First-principles data

We ran r²SCAN on a tetragonal Sc2HfN3(1 1 0) slab (space group I4/mmm, #139) and found that its surface energy σ is 1.54 J/m2.
When a rhombohedral La7Al8ThO24(21-31) slab (space group R32, #155) is calculated with r²SCAN, the surface energy σ is 1.57 J/m2.
We ran r²SCAN on a rhombohedral CoAl2VO6(10-17) slab (space group R3, #146) and found that its surface energy σ is 1.25 J/m2.
When a rhombohedral SrCu9Al4(0001) slab (space group R3c, #161) is calculated with r²SCAN, the surface energy σ is 1.47 J/m2.
We ran r²SCAN on a trigonal Zn19S18(10-11) slab (space group P3m1, #156) (remark: may be polar) and found that its surface energy σ is 0.96 J/m2.
When the (100) surface of Zn2(NH2)F3 (space group P21) is calculated with r²SCAN, the surface energy σ is 0.52 J/m2.
When an orthorhombic ordered Hf1.5Zr2.5N(1 1 0) slab (space group Ibam, #72) is calculated with r²SCAN, the surface energy σ is 1.82 J/m2.
When the (10-11) surface of Eu2Pd6Si (space group R-3m) is calculated with r²SCAN, the surface energy σ is 1.20 J/m2.
When a tetragonal Be2BPN4(1 0 2) slab (space group I-4, #82) is calculated with r²SCAN (remark: may be polar), the surface energy σ is 2.76 J/m2.
When a monoclinic Ca3Lu4O9(2 0 1) slab (space group C2/m, #12) is calculated with r²SCAN, the surface energy σ is 1.42 J/m2.
When a monoclinic La2TaVO6(1 1 -2) slab (space group P2_1/c, #14) is calculated with r²SCAN, the surface energy σ is 0.98 J/m2.
We ran r2SCAN+U+rVV10 on a monoclinic TaVO5(1 1 -2) slab (space group C2/c, #15) and found that its surface energy σ is 0.86 J/m2.